According to HSE06, the (100) surface of KAlTi2O6 (C2/c) (8.4 Å film) has a mean nearest-neighbor separation of 1.819 angstrom, a slab thickness between the outermost nuclei of 7.738 angstrom and a shortest nearest-neighbor distance of 1.660 angstrom.
At the r2SCAN level, the (11-20) surface of Ba2AuSi (R3m) (6.7 Å film) shows a mean nearest-neighbor separation of 2.881 angstrom, a slab thickness between the outermost nuclei of 4.697 angstrom and a shortest nearest-neighbor distance of 2.479 angstrom.
At the r2SCAN level, the orthorhombic IrCuAl2 (110) surface (Cmme, no. 67) (6.4 Å film) shows a mean nearest-neighbor separation of 2.511 angstrom, a slab thickness between the outermost nuclei of 4.542 angstrom and a shortest nearest-neighbor distance of 2.461 angstrom.
According to r2SCAN, the monoclinic Sr2GaSbP (010) surface (P21/m, no. 11) (4.4 Å film) has a mean nearest-neighbor separation of 2.624 angstrom, a slab thickness between the outermost nuclei of 2.682 angstrom and a shortest nearest-neighbor distance of 2.246 angstrom.
According to r2SCAN, the (010) surface of Ba2LaO3 (Immm) (10.6 Å film) has a mean nearest-neighbor separation of 2.502 angstrom, a slab thickness between the outermost nuclei of 8.329 angstrom and a shortest nearest-neighbor distance of 2.320 angstrom.
At the r2SCAN level, the monoclinic Ti2Nb2CN3 (010) surface (C2/m, no. 12) (4.6 Å film) shows a mean nearest-neighbor separation of 2.057 angstrom, a slab thickness between the outermost nuclei of 3.164 angstrom and a shortest nearest-neighbor distance of 1.979 angstrom.
At the r2SCAN level, the cubic NiSbTe (001) surface (P213, no. 198) (9.4 Å film) shows a mean nearest-neighbor separation of 2.545 angstrom, a slab thickness between the outermost nuclei of 7.897 angstrom and a shortest nearest-neighbor distance of 2.522 angstrom.
According to r2SCAN, the orthorhombic SrPd2Sb (010) surface (Pnma, no. 62) (10.6 Å film) has a mean nearest-neighbor separation of 2.730 angstrom, a slab thickness between the outermost nuclei of 9.704 angstrom and a shortest nearest-neighbor distance of 2.546 angstrom.